* rock-salt BaTe [Fm-3m], temperature: 750: Boltzmann equation in r²SCAN mean fractional phonon linewidth at T = 750 K from r²SCAN Boltzmann transport calculations 3.93 %